Within DFT-r2SCAN, V₈AlN₉ (space group R3̄m, no. 166) is found to have an E_form of -1.35 eV atom⁻¹.
Within DFT-PBEsol, NaTi2VN4 (space group R-3m) is found to have an E_form of -1.33 eV atom⁻¹.
PdTaY₂S₆ (space group Pnnm, no. 58) was studied in r2SCAN+rVV10, where its E_form equals -1.54 eV atom⁻¹.
Within DFT-r2SCAN, AlPt₃Sc (space group Cmmm, no. 65) is found to have an E_form of -1.13 eV atom⁻¹.
HfCuO₃ (space group P1̄, no. 2) was studied in DFT-r2SCAN, where its E_form equals -2.53 eV atom⁻¹.
Within DFT-r2SCAN, ordered Ba₀.₆Ca₀.₄O (space group R3̄m, no. 166) is found to have an E_form of -2.85 eV atom⁻¹.
Within DFT-r2SCAN, Ni₃Pb₂O₉ (space group I23, no. 197) is found to have an E_form of -0.89 eV atom⁻¹.
NbAg₂SbO₆ (space group R3, no. 146) was studied in DFT-r2SCAN, where its E_form equals -1.57 eV atom⁻¹.
Within DFT-r2SCAN, GaPdMn₂ (space group I4/mmm, no. 139) is found to have an E_form of -0.35 eV atom⁻¹.
ZrNaON (space group Pmmn, no. 59) was studied in r2SCAN+rVV10, where its E_form equals -2.24 eV atom⁻¹.
Mn₃BaS₄ (space group R3̄m, no. 166) was studied in DFT-r2SCAN, where its E_form equals -1.26 eV atom⁻¹.
NbP (space group P6₃/mmc, no. 194) was studied in r2SCAN+rVV10, where its E_form equals -0.75 eV atom⁻¹.
Within r2SCAN+U, NiAs₂O₄ (space group P4₂/mbc, no. 135) is found to have an E_form of -1.36 eV atom⁻¹.
Within r2SCAN+U, CrDyGeO₅ (space group Pbam, no. 55) is found to have an E_form of -2.79 eV atom⁻¹.
NiBa₂SeO₆ (space group R3̄m, no. 166) was studied in r2SCAN+U, where its E_form equals -1.98 eV atom⁻¹.
Within r2SCAN+U, PtNiDyO₄ (space group C2, no. 5) is found to have an E_form of -1.98 eV atom⁻¹.